DFT results

- gaseous MoCl4(OMe), name: tetrachloro(methoxo)molybdenum: ωB97X-D3(BJ) max. bond angle Cl-Mo-O 120 deg